GGA-PBEsol gives the band of the O-H stretch of hydrogen-bonded OH bonded to Si (one mode per cell) at the reacting site after the step O-Hf(C5H5)(NMe2)(OH)* + H2O → O-Hf(C5H5)(OH)2* + HNMe2 (earlier: HfCp(NMe2)3 binds at O-H and loses NMe2 as HNMe2, then H2O replaces the grafted group's NMe2 with OH, releasing HNMe2) on α-cristobalite SiO2(101) with 4.9 single silanols per nm² (1.6 nm² cell) (remark: not checked against measurements; the product may have lower forms; rough, from few k-points) an infrared intensity per cell, sum of the two in-plane polarizations of 1700 km/mol.